SbB3N3F3 in P1 / r2SCAN+rVV10 / formation energy: -1.83 eV/atom